{"compound": "interstitial-type In defect near the boundary of non-crystalline HfO2 on non-crystalline In3GaZn2O8", "system": "a-HfO2, 0.5 Å from interface 1, bonding 5 O (charge +3) / 5 O + 1 Zn (charge +1)", "method": "HSE06", "remark": "one site in one model; one charge is only metastable; includes a wider rearrangement of the stack; the defect moves or rebonds away from this site; this method missed its lab check; includes rebonding", "vertical level above valence band of amorphous In3GaZn2O8 (charge +2 to +3) [eV]": 0.67, "relaxation energy after the vertical transition (charge +2 to +3) [eV]": 2.59, "mass-weighted displacement ΔQ between the charge states (+3/+2) [amu^½ Å]": 34.3}